DFT results

formula; symmetry; case; method; remark; lattice thermal conductivity κL at 300 K in the mass-only approximation for defect scattering [W m-1 K-1]
4H-silicon carbide; No. 186; Pd_Si, 4H polytype, hexagonal (h) Si site, charge -1, 3 unpaired electrons, no free-carrier scattering, 1e20 defects/cm³, averaged over directions; PBEsol (partly with r2SCAN force constants) + T-matrix and Boltzmann transport; "the same calculation in r2SCAN missed its lab check on dopants that give free carriers; leaves out scattering by the defect's spin or reorientation; from a small supercell, whose images affect the defect strongly"; 170